With DFT-r2SCAN, we obtain for Ti2AlAgO6 [C2/m, no. 12] a mass density of 4.96 g/cm^3, a decomposition energy (negative if stable) of 48 meV per atom and a cohesion energy of 6.11 eV per atom.
Calculations on MnY4N5 [P-1, no. 2] with DFT-r2SCAN yield a mass density of 5.78 g/cm^3, a decomposition energy (negative if stable) of 47 meV per atom and a cohesion energy of 6.00 eV per atom.
With r2SCAN+rVV10, we obtain for TiHfCrO7 [R-3, no. 148] a mass density of 5.04 g/cm^3, a decomposition energy (negative if stable) of 30 meV per atom and a cohesion energy of 6.35 eV per atom.
Calculations on SbSe2 [C2/m] (no spin) with r2SCAN+rVV10 yield a mass density of 5.79 g/cm^3 and a cohesion energy of 2.96 eV per atom.
Calculations on ZrNbSi2 [Pbam] with DFT-r2SCAN yield a mass density of 5.77 g/cm^3, a decomposition energy (negative if stable) of 214 meV per atom, a cohesion energy of 6.02 eV per atom and a D(EF) of 0.36 per eV per atom.
With r2SCAN+rVV10, we obtain for VNiTe2 [Pmna, no. 53] a mass density of 6.92 g/cm^3, a decomposition energy (negative if stable) of 13 meV per atom, a cohesion energy of 4.12 eV per atom and a D(EF) of 0.21 per eV per atom.
With r2SCAN+rVV10, we obtain for HfNiTe4 [Pmn21, no. 31] a mass density of 7.54 g/cm^3, a decomposition energy (negative if stable) of 65 meV per atom, a cohesion energy of 4.15 eV per atom and a D(EF) of 0.38 per eV per atom.
Calculations on Tb2Mo3Si4 [P21/c] with DFT-r2SCAN yield a mass density of 7.87 g/cm^3, a decomposition energy (negative if stable) of -61 meV per atom and a D(EF) of 0.33 per eV per atom.
With DFT-r2SCAN, we obtain for MgCoC [P4/nmm] a mass density of 4.31 g/cm^3, a decomposition energy (negative if stable) of 282 meV per atom, a cohesion energy of 4.40 eV per atom and a D(EF) of 0.28 per eV per atom.
Calculations on In2BaSe4 [Pnma, no. 62] with DFT-r2SCAN yield a mass density of 5.96 g/cm^3 and a cohesion energy of 3.62 eV per atom.
Calculations on FeMnBi2O6 [P1, no. 1] with DFT-r2SCAN yield a mass density of 8.36 g/cm^3 and a cohesion energy of 4.51 eV per atom.
With DFT-r2SCAN, we obtain for WHfO4 [P21/c, no. 14] a mass density of 9.97 g/cm^3, a decomposition energy (negative if stable) of 37 meV per atom and a cohesion energy of 7.20 eV per atom.
Calculations on SnGeO [Ama2, no. 40] with r2SCAN+rVV10 yield a mass density of 6.08 g/cm^3, a decomposition energy (negative if stable) of 63 meV per atom, a cohesion energy of 4.37 eV per atom and a D(EF) of 0.02 per eV per atom.
Calculations on Mg3IrO5 [Pmmm] with DFT-r2SCAN yield a mass density of 6.02 g/cm^3, a decomposition energy (negative if stable) of 252 meV per atom, a cohesion energy of 4.99 eV per atom and a D(EF) of 0.48 per eV per atom.
Calculations on Zr3Sc3Si2P4S24Cl [P1, no. 1] with DFT-r2SCAN yield a mass density of 2.54 g/cm^3, a decomposition energy (negative if stable) of 25 meV per atom and a cohesion energy of 4.49 eV per atom.
Calculations on GaFe3O6 [R-3, no. 148] with r2SCAN+U yield a mass density of 5.51 g/cm^3 and a decomposition energy (negative if stable) of 18 meV per atom.